Sr2GaAsTe5 [Cmc21, no. 36] was studied in r2SCAN+rVV10, where its distance to the next valence band equals 0.36 eV. CaIn2As2 [R-3m] was studied in r2SCAN+rVV10, where its distance to the next valence band equals 0.92 eV. Na3Tl(TeO3)2 [P-3, no. 147] was studied in r²SCAN, where its distance to the next valence band equals 0.31 eV. Within r²SCAN, SrCaPdO3 [Imm2, no. 44] is found to have a distance to the next valence band of 0.30 eV. Within r2SCAN+rVV10, Ba2TbInS5 [Cmc21] is found to have a distance to the next valence band of 0.00 eV. Ba3PbTa2O9 [P-3m1, no. 164] was studied in r²SCAN, where its distance to the next valence band equals 1.18 eV. NaAg2YF6 [C2/m, no. 12] was studied in r²SCAN, where its distance to the next valence band equals 0.00 eV. KTlS [P21/m, no. 11] was studied in r2SCAN+rVV10, where its distance to the next valence band equals 1.05 eV.